With r2SCAN+rVV10, we obtain for a (001)-oriented NaKO surface [#129] a semi-local DFT ionization potential (IP) of 2.08 eV and a semi-local DFT electron affinity (EA) of -1.32 eV.
Calculations on Ge:Ga ([Ga] = 10^20.12 cm⁻³) grown at 800 °C with r2SCAN (remark: an upper limit) yield a log10 of the compensating charge density in e/cm³ of 12.
Calculations on Mo2LaSi2C [#123] with r2SCAN yield a density of 6.74 g/cc, an energy relative to the most stable decomposition products of -41 meV per atom, a cohesive energy (E_coh) of 5.87 eV per atom and a density of states at the Fermi level of 0.46 per eV per atom.
Calculations on ZrK2Br2Cl4 [#12] with r2SCAN yield a high-frequency dielectric constant ε∞ (r2SCAN) of 3.06.
With r2SCAN+rVV10, we obtain for BiAgBa [#59] a heat of formation of -0.69 eV per atom.
Calculations on L12 Ga3Sc with r2SCAN yield a density of 6.24 g/cc, an energy relative to the most stable decomposition products of -44 meV per atom, a cohesive energy (E_coh) of 3.64 eV per atom and a density of states at the Fermi level of 0.46 per eV per atom.
Calculations on LiVO4H2 [#4] with r2SCAN yield a heat of formation of -1.92 eV per atom.
With r2SCAN, we obtain for a (001)-oriented Mo4W2Rb3As6 surface [#139] a surface energy of 0.34 J/m2.